crystal & case & theory & remark & result \\
\hline
a-InGaZnO4 (cooling rate 3 K/ps) & Ga atom (bonded to 4 O; to 5 O without the defect; 3.43 Å from the defect) at an O vacancy holding one H (charge +1; as H on metal; the missing O was bonded to 1 In, 1 Ga and 1 Zn; nearest metals In at 1.7 Å, Ga at 2.1 Å, Zn at 2.2 Å, Zn at 2.8 Å and Ga at 3.0 Å) & r2SCAN & such values missed their lab check; a learned potential made the glass & ⁷¹Ga quadrupole coupling constant (C_Q) -10.8 MHz; quadrupolar asymmetry parameter ηQ 0.29 \\
Pt(PF3)2 → Pt(PF3) + PF3 (gas phase) & - & ωB97M-V//ωB97X-D3(BJ) & not checked against measurements & ΔE_diss(0 K) 1.81 eV \\
pristine α-quartz SiO2(0001) reconstructed to close the surface with siloxane bridges & reaction MeOH → OMe* + H* (dissociative adsorption), 1.44 nm² supercell & r2SCAN+rVV10 & this method missed its lab check on barriers; a higher saddle may lie on the way; may be largely strain; the saddle covers only part of the step; the saddle may be that of another motion & activation energy from the adsorbed state 1.67 eV; transition-state energy relative to the separated reactants 1.42 eV \\
Sc + Zr system (two neutral atoms in free space) & lowest state found, E(AB) − E(A) − E(B) & scalar-relativistic ωB97M-V & not checked against measurements & interaction energy at a separation of 1.2 Å 51.31 eV; interaction energy at a separation of 1.3 Å 32.89 eV; interaction energy at a separation of 1.4 Å 20.74 eV; interaction energy at a separation of 1.5 Å 12.48 eV; interaction energy at a separation of 1.6 Å 7.098 eV; interaction energy at a separation of 1.8 Å 1.680 eV \\
chain-C6 adsorbed on Si-terminated tetragonal WSi2(112) & chain-C6: a chain of bare carbon atoms & rev-vdW-DF2 & this method missed its lab check & formation energy referenced to gas-phase CH4 and H2 9.87 eV \\
monoclinic Ga2O3 (β phase, C2/m) with a substitutional Al density of 6.3×10²⁰/cm³ (1.67% of the Ga lattice sites) & charge-neutral periodic doping, site bonded to 6 oxygen atoms, cell fixed to the undoped r2SCAN lattice, dopant site symmetry m, no spin-orbit interaction & r2SCAN & not checked against measurements; another form is close in energy, and other methods may prefer it & number of free carriers per dopant atom in the host bands 0.00 \\
regular hafnium-oxygen bond near the interface of amorphous HfO2 on amorphous In2O3 & 1.5 Å into the amorphous HfO2 from interface 2, total charge 0, reaction: among the atoms of Hf-O + H2, a step that breaks In-O, In-O, In-O, In-O, In-O, O-Hf and H-H and forms In-O, In-O, In-O, In-O, In-O, In-O, In-O, O-H and O-H & r2SCAN+rVV10 & one path at one site in one model; a more direct path may be much lower; an end point may not be fully relaxed; may include a change elsewhere in the stack; more than one step, with one saddle converged; not checked against measurements & forward activation energy 0.95 eV \\
C2H6 adsorbed on Rh(211) & - & rev-vdW-DF2 & - & maximum C-H bond length within the adsorbate 1.13 Å; C–C bond length in the adsorbate 1.52 Å \\
decomposition of surface-bound SiH3OC(CH3)(CHC(CH3)(O)) to adsorbed acetylacetonate and adsorbed SiH3 on copper (111) & acac: acetylacetonate & harmonic transition-state theory on r2SCAN+rVV10//rev-vdW-DF2 & the same calculation in rev-vdW-DF2 missed its lab check on barriers; it probably has a faster way to split & log10 of the reverse rate constant in s⁻¹ at 300 °C, per site at unit coverages 6.8; log10 of the reactive sticking coefficient at 300 °C 0.0 \\
decomposition of adsorbed CCN to adsorbed CN and adsorbed atomic carbon on Al-terminated RuAl(100) & - & r2SCAN+rVV10//rev-vdW-DF2 & not checked against measurements & ΔE_rxn (species adsorbed separately) 1.02 eV \\
a-GaZnO (Ga:Zn = 5:1) & Ga atom (bonded to 5 O; 3.12 Å from the defect) at an O vacancy (charge 0; the missing O was bonded to 3 Ga; nearest metals Ga at 1.5 Å, Ga at 1.9 Å, Ga at 2.5 Å, Ga at 3.1 Å and Ga at 3.5 Å) & LAK on r2SCAN geometries & such values missed their lab check; a learned potential made the glass & ⁷¹Ga quadrupole coupling constant (C_Q) -21.4 MHz \\
gas-phase dissociation Rh(NMe2)⁺ → Rh⁺ + NMe2 & - & ωB97M-V//ωB97X-D3(BJ) & not checked against measurements; a ground state's spin is unsure; an atom's spin-orbit lowering may be too small & dissociation energy at 0 K 2.67 eV \\
180° wall with an (010) wall plane in the polar o-phase (Pca2_1) of HfO2 & with the tetragonal pattern reversed and the polar layers in register, which is locally Pbca, strained across the polar axis by +1.5% along a and 0% along b & LDA on r2SCAN+rVV10 geometries & not checked against measurements & domain wall formation energy per unit area -30.2 mJ/m²; wall-migration barrier for the entire wall advancing one step, each O staying in its own cation tetrahedron 674.0 mJ/m² \\
insertion reaction MoOF4 + SiH2 → MoO(SiH2F)F3 in the gas phase & - & collision theory for hard spheres 5 Å across & not checked against measurements; no saddle was found, and the real rate may be far lower; may be far slower at low pressure & log10 k∞ at 100 °C (upper limit, k∞ in cm³ molecule⁻¹ s⁻¹) -9.4; log10 k∞ at 200 °C (upper limit, k∞ in cm³ molecule⁻¹ s⁻¹) -9.3; log10 k∞ at 300 °C (upper limit, k∞ in cm³ molecule⁻¹ s⁻¹) -9.3; log10 k∞ at 400 °C (upper limit, k∞ in cm³ molecule⁻¹ s⁻¹) -9.2 \\
bare Pt(111) & reaction Mo(CO)6 → Mo(CO)5* + CO*, 1.07 nm² cell & r2SCAN+rVV10 & its electronic state is in doubt & Bader charge of the reacting Pt atom at the transition state 0.01 e; Bader charge of the reacting Mo atom at the transition state 1.39 e; Bader charge of the reacting C atom at the transition state 1.01 e \\
a-In–Ga–Zn–O with cation ratio In:Ga:Zn = 1:3:6 & Zn atom (bonded to 4 O; 3.50 Å from the defect) at an O vacancy holding one H (charge -1; as H on metal; the missing O was bonded to 1 In, 1 Ga and 1 Zn; nearest metals Ga at 2.1 Å, Zn at 2.3 Å, Zn at 3.1 Å, In at 3.4 Å and Zn at 3.5 Å) & r2SCAN & such values missed their lab check; a learned potential made the glass; it may ionize in a larger cell; metals trap two of the electrons, and in HSE06 such forms are almost never as stable as charge +1 & QCC C_Q for Zn-67 20.8 MHz; quadrupolar asymmetry parameter ηQ 0.60 \\
Sn-substituted Pca2₁ ZrO2, 25% of cation sites & fully relaxed, single Zr24Sn8O64 SQS & r2SCAN & not checked against measurements & unit-cell parameter a 5.408 Å; b 5.044 Å; lattice parameter c 5.123 Å \\
the gas-phase dissociative ionization e⁻ + SnCl2Br → SnClBr⁺ + Cl + 2 e⁻ & - & PBE0-D3(BJ)//ωB97X-D3(BJ) & not checked against measurements & thermochemical threshold Eth(0 K) 11.56 eV \\
Cl-terminated Si0.5Ge0.5(100)-(2×1) (one Cl per dimer atom) & recoil ejection of GeCl from the surface, kick 25° from the outward normal at a random open azimuth to the group GeCl as a whole, which has 2 Ge-Ge and 1 Ge-Si bonds to the surface and whose Ge lies 2.05 Å below the highest atom, 1.22 nm² cell at 0 K, one trajectory after a recoil of 7.157 eV & r2SCAN molecular dynamics & - & potential energy gained by the system at time 184.56 fs 5.21 eV; potential energy gained by the system at time 228.28 fs 5.28 eV; potential energy gained by the system at time 272 fs 5.34 eV; potential energy gained by the system at time 315.72 fs 5.37 eV \\
amorphous Al2O3 surface bearing 7.2 OH groups per nm² & reaction Mo(C6H6)2 → Mo(C6H6)* + C6H6 at a full inhibitor layer of acetylacetone (enol) (bound by Hacac + OH* → C5H7O2* + H2O; 3.6 per nm²), 1.11 nm² slab cell, gas phase at 10 Pa & transition-state theory on HSE06-D3(BJ)//r2SCAN+rVV10 & not checked against measurements; a higher saddle may lie on the way; a structure isn't fully relaxed; from a constrained structure, not a true saddle; one patch of a glass that a learned potential made; the slab has a lower form; with estimated vibrations & log10 of the net turnover frequency in s⁻¹ at 150 °C, neglecting competing reactions -52.3; log10 of the net turnover frequency in s⁻¹ at 250 °C, neglecting competing reactions -42.1; log10 of the net turnover frequency in s⁻¹ at 350 °C, neglecting competing reactions -35.2 \\
gaseous Hf(NMe2)2(OH)2 & name: bis(dimethylamido)dihydroxohafnium & ωB97M-V//ωB97X-D3(BJ) & not checked against measurements & IP_vert 7.72 eV; adiabatic ionisation energy 7.13 eV \\
bare (110) face of tungsten & bis(tert-butylimido)bis(dimethylamido)molybdenum adsorbed on a full inhibitor layer of bis(dimethylamino)dimethylsilane (bound by SiMe2(NMe2)2 → SiC4H12N* + C2H6N*; 1.3 per nm²), 1.48 nm² supercell & rev-vdW-DF2//r2SCAN+rVV10 & not checked against measurements & adsorption energy of the intact molecule, negative when bound -0.65 eV \\
amorphous Ta2O5 surface bearing 4.7 OH groups per nm² & reaction OH* + aniline → NHPh* + H2O, 1.27 nm² supercell & r2SCAN+rVV10 & this method missed its lab check on barriers; one patch of a glass that a learned potential made; the slab has a lower form & activation barrier from the adsorbed state 1.36 eV; transition-state energy relative to the separated reactants -0.13 eV \\
bare (0001) face of ruthenium & bis(2,4-dimethylpentadienyl)ruthenium adsorbed on a full inhibitor layer of butanethiol (bound by BuSH → C4H9S* + ½ H2; 5.7 per nm²), less one molecule per cell,, 1.57 nm² supercell & r2SCAN+rVV10 & - & shortest intermolecular H···H contact (molecule to inhibitor) 2.09 Å; height of the precursor Ru atom above the topmost heavy atom of the undisturbed layer 2.2 Å; total Bader charge of the adsorbed molecule 0.01 e \\
the gas-phase dissociation SiCl3(acac)⁻ → SiCl3⁻ + acac & acac: acetylacetonato & ωB97M-V//ωB97X-D3(BJ) & not checked against measurements & dissociation energy at 0 K 2.77 eV \\
gas-phase reaction GeMe3I → GeMe3 + I & - & ωB97M(2)//PBE0-D3(BJ) & - & enthalpy of bond dissociation at 298 K 311.8 kJ/mol \\
the gas-phase reaction Nb(CH3O)5 → NbO(CH3O)4 + CH3 & - & CCSD(T)//PBE0-D3(BJ) & not checked against measurements & ΔHr(T = 298 K) 341.0 kJ/mol \\
Ce-doped anatase TiO2 (4 Ce replacing Ti per 8 f.u.) & 1 SQS cell, stress = 0 & r2SCAN+rVV10 & this method missed its lab check; the rutile cell is partly reconstructed; the anatase cell is probably only metastable; the anatase cell is partly reconstructed; these methods wrongly put other TiO2 phases below rutile & E − E_rutile 80.6 meV per formula unit \\
a-In–Ga–Zn–O with cation ratio In:Ga:Zn = 4:2:3 & O atom (bonded to 3 In; 3.51 Å from the defect) at interstitial H (charge -1; as a hydroxyl; nearest metals Zn at 2.7 Å, Ga at 2.7 Å, Zn at 2.7 Å, In at 2.8 Å and In at 3.0 Å) & LAK on r2SCAN geometries & such values missed their lab check; a learned potential made the glass; metals trap two of the electrons, and in HSE06 such forms are almost never as stable as charge +1; includes a lasting rearrangement of the glass & ¹⁷O NMR quadrupolar coupling parameter C_Q 5.26 MHz \\
the gas-phase ion-pair formation e⁻ + GaCl3(PH3) → GaCl2(PH3)⁺ + Cl⁻ + e⁻ & - & CCSD(T)//ωB97X-D3(BJ) & not checked against measurements & thermochemical threshold Eth(0 K) 7.54 eV \\
reaction [BiCl2(H2O)6]⁺ ⇌ [BiCl2(OH)(H2O)2] + 3 H2O + H⁺ in aqueous solution & - & PBE0-D3(BJ)/SMD//B3LYP-D4 with 12 explicit outer waters & the same calculation in ωB97M-V/SMD missed its lab check; the method's mean absolute error on like measurements is 2.2 log units & acid ionization constant (pK_a) at 25 °C -3.2 \\
gaseous CrF & name: chromium monofluoride & B2GP-PLYP-D3(BJ)//ωB97X-D3(BJ) & not checked against measurements & IP_vert 8.01 eV; adiabatic ionisation energy 7.92 eV; vertical electron affinity 0.86 eV; adiabatic electron affinity (AEA) 0.87 eV; VDE (anion) 0.92 eV \\